DFT results

formula & system & functional & remark & ¹⁷O quadrupole coupling constant (C_Q) [MHz] \\
\hline
amorphous InGaZnO$_4$ quenched at 270 K/ps & O atom (bonded to 1 In and 2 Ga; 3.38 Å from the defect) at an O vacancy (charge +2; the missing O was bonded to 3 In and 1 Ga; nearest metals In at 2.2 Å, In at 2.3 Å, Ga at 2.3 Å, In at 2.7 Å and In at 3.4 Å) & LAK on r2SCAN geometries & such values missed their lab check; a learned potential made the glass; the structure isn't a minimum in HSE06 & 5.35 \\